Computed values

## a free-standing (001) film of 6 cation layers cut from monoclinic (P21/c) HfO2, 2×1 cell, bare, doped with 1 Ta for Hf and 1 N for O per 53 Å² cell, dopants in the outermost cation layer
LDA on r2SCAN+rVV10 geometries results
remark: the same calculation in r2SCAN+rVV10 missed its lab check
E_seg relative to the middle of the film (negative means favorable): -0.643 eV per Ta